Formula & Symmetry & Case & Theory & Remark & Isotropic ²⁹Si hyperfine parameter A$_{iso}$ [MHz] & Anisotropic ²⁹Si hyperfine constant b (A∥ = a + 2b) [MHz] \\
\hline
HfSiO$_{4}$ & I4$_{1}$/amd & Si$_{\mathrm{Hf}}$-V$_{\mathrm{Hf}}$, charge 0, spin 1, about C1 symmetry, nucleus: Si with 4 O at 1.59 to 1.67 Å, part of the defect, 3.97 Å from the atom with the most spin & PBEsol on HSE06 geometries & the isotropic part lacks core polarization & 0.19 & -0.16 \\
4H-SiC & P6$_{3}$mc & point defect Mo$_{\mathrm{Si}}$, 4H polytype, charge +1, spin 1/2, on the quasi-cubic site of Si, about Cs symmetry, nucleus: Si with 4 C at 1.87 to 1.90 Å, 3.08 Å from the atom with the most spin, mean of 2 alike & HSE06 hybrid DFT & the isotropic part lacks core polarization & -41.7 & -2.70 \\
diamond cubic Si & Fd-3m & Au on Si's site next to Se on Si's site, charge 0, spin 1/2, about Cs symmetry, nucleus: Si with 4 Si at 2.36 to 2.37 Å, 3.79 Å from the atom with the most spin, mean of 2 alike & DD-PBE0 on HSE06 geometries & sensitive to the k-mesh; the isotropic part lacks core polarization & -22.7 & -3.78 \\
zincblende SiGe & - & point defect Mn$_{\mathrm{i}}$, an ordered alloy, charge +1, spin 2, about C3v symmetry, nucleus: Si with 4 Ge at 2.39 to 2.40 Å, 4.61 Å from the atom with the most spin, mean of 6 alike & HSE06 hybrid DFT & the isotropic part lacks core polarization & -2.51 & -0.29 \\
β-Si$_{3}$N$_{4}$ & - & Si$_{\mathrm{N}}$-Si$_{\mathrm{N}}$, charge +1, spin 1/2, on the N site with 3 Si at a mean 1.73 Å and the N site with 3 Si at a mean 1.73 Å, about C3 symmetry, nucleus: Si with 4 Si at 2.20 to 2.43 Å, part of the defect, 2.43 Å from the atom with the most spin & HSE06 hybrid DFT & this charge is never the stable one; the isotropic part lacks core polarization & -56.6 & -42.7 \\
quartz (SiO$_{2}$) & P3$_{2}$21 & Zr$_{\mathrm{Si}}$-O$_{\mathrm{i}}$, charge +1, spin 1/2, about C1 symmetry, nucleus: Si with 4 O at 1.60 to 1.64 Å, 3.52 Å from the atom with the most spin & PBEsol on HSE06 geometries & the isotropic part lacks core polarization & -0.20 & -0.31 \\